HSE06 gives a 2D sheet of SnGeBi₄Te₈ (uniaxially strained by -1% along a shortest lattice vector) an electron affinity (EA) of 4.11 eV.
HSE06@PBE predicts that a 2D sheet of ordered Mg₀.₅Cd₀.₅Cl₂ (in-plane uniaxial ε = -2%, ⊥ shortest lattice translation) has an electron affinity (EA) of 3.05 eV.
HSE06 gives a sheet of MoS2 (+0.5% uniaxial strain in its plane, at right angles to a shortest lattice vector) an electron affinity (EA) of 4.29 eV.
SCAN gives a 2D sheet of gallium(II) sulfide an electron affinity (EA) of 3.65 eV.
LDA gives a 2D sheet of zirconium disulfide (uniaxially strained by -1.5% along a shortest lattice vector) an electron affinity (EA) of 5.59 eV.
r²SCAN predicts that a sheet of GaTe (+3% biaxial strain in its plane) has an electron affinity (EA) of 3.94 eV.
PBE gives a 2D sheet of magnesium iodide an electron affinity (EA) of 2.80 eV.
PBE+U predicts that a sheet of CdMnCl4 (+2% uniaxial strain in its plane, at right angles to a shortest lattice vector) has an electron affinity (EA) of 3.67 eV.
HSE06@PBE predicts that a sheet of GaSe (-0.8% biaxial strain in its plane) has an electron affinity (EA) of 3.20 eV.
LDA predicts that a 2D sheet of SnPtSe₄ (+2% in-plane biaxial strain) has an electron affinity (EA) of 4.91 eV.
WC predicts that a sheet of CdI2 has an electron affinity (EA) of 3.73 eV.
PBEsol predicts that a 2D sheet of ordered GaTe₀.₅Se₀.₅ (remark: doubtful) has an electron affinity (EA) of 4.17 eV.
HSE06@PBE predicts that a 2D sheet of GeSb₂Se₂Te₂ (remark: doubtful: the step to a band edge, which was taken from another method's bands, may not hold here) has an electron affinity (EA) of 5.00 eV.
LDA gives a 2D sheet of CdNi₂Br₆ (in-plane uniaxial ε = +1%, ⊥ shortest lattice translation) an electron affinity (EA) of 5.41 eV.
PBE+D3(BJ) predicts that a sheet of Sb2OTe2 has an electron affinity (EA) of 3.73 eV.
LAK predicts that a 2D sheet of BiSb₅Te₉ (in-plane uniaxial ε = +2%, ⊥ shortest lattice translation) has an electron affinity (EA) of 4.45 eV.
HSE06 predicts that a 2D sheet of WMoSTe₃ (remark: doubtful) has an electron affinity (EA) of 3.26 eV.
HSE06@PBE gives a 2D sheet of In₆TeS₅ (uniaxially strained by +1.5% along a shortest lattice vector) (remark: doubtful) an electron affinity (EA) of 4.15 eV.
vdW-DF-cx predicts that a 2D sheet of yttrium(III) selenide has an electron affinity (EA) of 4.67 eV.
HSE06 gives a 2D sheet of germanium selenide (-3% in-plane biaxial strain) an electron affinity (EA) of 3.12 eV.
HSE06@PBE gives a sheet of GeS (-1.5% biaxial strain in its plane) an electron affinity (EA) of 3.13 eV.
HSE06@PBE gives a 2D sheet of SnPtS₄ (+2.4% in-plane biaxial strain) an electron affinity (EA) of 4.62 eV.
PBE0@PBE predicts that a 2D sheet of Al₄TeSe₂S (in-plane uniaxial ε = +1%, ⊥ shortest lattice translation) (remark: doubtful) has an electron affinity (EA) of 3.23 eV.
LDA gives a 2D sheet of BiSbTe₃ (+3% in-plane biaxial strain) an electron affinity (EA) of 4.99 eV.
PBE predicts that a 2D sheet of TiSSe (constrained to the SnSSe lattice) has an electron affinity (EA) of 5.45 eV.
AM05 gives a 2D sheet of Sb₆STe₈ (+2.4% in-plane biaxial strain) an electron affinity (EA) of 4.67 eV.
r²SCAN gives a sheet of VSeTe (+1% biaxial strain in its plane) an electron affinity (EA) of 5.09 eV.
PBEsol gives a 2D sheet of ordered MoS₀.₅Se₁.₅ (+0.8% in-plane biaxial strain) (remark: doubtful) an electron affinity (EA) of 4.17 eV.
r²SCAN gives a sheet of WSTe (remark: doubtful) an electron affinity (EA) of 3.14 eV.
PBEsol gives a 2D sheet of BiAsS₃ (constrained to the BiSbS₃ lattice) an electron affinity (EA) of 5.07 eV.
PBE predicts that a 2D sheet of HfSSe (constrained to the PtSSe lattice) has an electron affinity (EA) of 5.00 eV.
PBE predicts that a sheet of AlN has an electron affinity (EA) of 2.42 eV.